Calculated properties

formula & symmetry & case & method & remark & result \\
\hline
amorphous Al2O3 with 7.2 OH per nm² & - & reaction [C6H5N]H* + Mo(NtBu)2(NMe2)2 → [C6H5N]Mo(NtBu)2(NMe2)* + HNMe2 (Mo(NtBu)2(NMe2)2 = bis(tert-butylimido)bis(dimethylamido)molybdenum) at a full inhibitor layer of aniline (bound by aniline + OH* → C6H6N* + H2O; 4.5 per nm²), less one molecule per cell,, 1.11 nm² cell, gas at 10 Pa & transition-state theory on ωB97M-V//r2SCAN+rVV10 & not checked against measurements; one patch of a glass that a learned potential made; the slab has a lower form; with estimated vibrations & log10 of the rate constant of the reverse reaction in s⁻¹ at 250 °C 9.2; log10 of the reactive sticking coefficient at 250 °C -24.3 \\
pyridine adsorbed on a free monolayer of h-BN & - & coverage 0.74 per nm², intact & ωB97M-V//r2SCAN+rVV10 & not checked against measurements & adsorption energy (negative if bound) -0.52 eV \\
surface reaction BH₂OC(CF₃)(CHC(CF₃)(O))(ads) → hfac(ads) + BH₂(ads) on Ir(211) & - & hfac: hexafluoroacetylacetonate & RPBE//rev-vdW-DF2 & a bond is so stretched that an adsorbate may be little more than its pieces; a lower path, on which other bonds change too, may exist; the barrier may be far too high, as the path may not begin at the reactant's lowest pose; further bonds break past the saddle & Ea from the adsorbed reactant 0.77 eV \\
Si(111), with one H on each top Si atom & - & reaction Si-H* + HfCl4 → Si-HfCl3* + HCl (ligand exchange on a hydrogen-ended surface), 1.15 nm² cell & transition-state theory on rev-vdW-DF2//r2SCAN+rVV10 & not checked against measurements & log10 of the surface reaction rate constant in s⁻¹, starting from the adsorbed state, at 300 °C -4.5; log10 of the surface reaction rate constant in s⁻¹, starting from the adsorbed state, at 400 °C -2.0 \\
hydrogen interstitial in a-Ga₂O₃ & - & EF at the CBM, referenced to ½H₂ & DD-PBE0 & a learned potential made the glass; not checked against measurements & SD of E_form over sites (charge state +1) 0.20 eV; SD of E_form over sites (charge state -1) 0.36 eV; SD over sites of the formation energy E_f in the -1 charge state (non-hydride configurations excluded at -1) 0.37 eV \\
adsorption system of WOCl₄ on hydroxylated TiO₂(001) (anatase), 4.7 terminal OH nm^-2 & - & molecular adsorption, coverage 0.78 nm⁻² & rev-vdW-DF2//r2SCAN+rVV10 & not checked against measurements; the real surface's reconstruction is left out & adsorption energy (negative if bound) -0.81 eV \\
short-circuited W(110)/Hf₀.₅Zr₀.₅O₂(001)/W(110) capacitor with a polar Pca2_1 film & - & monodomain film of 8 cation planes, chemically ordered, abrupt contacts, mismatch taken up by straining the bcc W, cubic fluorite as the zero of P, top interface decorated with 1/2 extra O per cation in the topmost plane & TASK on r2SCAN+rVV10 geometries & not checked against measurements & Δ[(φn,top + φn,bottom)/2] between polarization states (up − down) -0.38 eV \\
gaseous Pt(C2H4)(CO)2⁻ & - & doublet, anion of: dicarbonyl(ethylene)platinum & ωB97X-D3(BJ) & - & E_ZPE 1.866 eV \\
wurtzite AlN with La on 16.7% of the cation sites & - & (0001) film at 0% biaxial strain, one quasi-random Al40La8N48 cell & PBEsol & the same calculation in r2SCAN+rVV10 missed its lab check & squared thickness-mode coupling factor k_t² 4.7 % \\
zinc-blende InAs & F-43m & Sn on In's site, charge +1, no free-carrier scattering, 1e20 defects/cm³ & PBEsol (partly with r2SCAN force constants) + T-matrix and Boltzmann transport & the same calculation in r2SCAN missed its lab check on dopants that give free carriers; the defect's scattering is probably a little low; the host's gap nearly or wholly closes in this functional & lattice thermal conductivity κL at 200 K 30.7 W/m·K; lattice thermal conductivity κL at 400 K 13.2 W/m·K; lattice thermal conductivity κL at 600 K 7.92 W/m·K \\
amorphous SiO₂ with 4.1×10¹⁴ OH/cm² & - & reaction O-H* + MoCp2H2 → O-MoH(C5H5)2* + H2 (MoCp2H2 = bis(cyclopentadienyl)dihydridomolybdenum), simulation cell cross-section 1.45 nm² & optB88-vdW//r2SCAN+rVV10 & r2SCAN+rVV10 missed its lab check on barriers; a higher saddle may lie on the way; one patch of a glass that a learned potential made; the reference surface relaxed to a lower form; the slab has a lower form; the surface rearranged as it relaxed & TS energy relative to separated reactants -0.17 eV \\
low-density amorphous structure of InGaZnO₄ at 5.24 grams per cubic centimetre & - & O atom (of a hydroxyl; neighbours Ga at 1.87 Å (which has 4 O), Zn at 2.01 Å (5 O); H at 0.968 Å; 0.97 Å from the defect) at interstitial H (charge -1; as a hydroxyl; nearest metals Ga at 2.4 Å, Zn at 2.5 Å, Ga at 2.6 Å, Zn at 2.6 Å and Zn at 3.0 Å) & r2SCAN ΔSCF & a learned potential made the glass; metals trap two of the electrons, and in HSE06 such forms are almost never as stable as charge +1; includes a lasting rearrangement of the glass; without the cell's charged background, about 0.2 eV higher per unit of positive charge & O 1s core-level shift (CLS) from the mean O binding energy in the pristine film 0.96 eV \\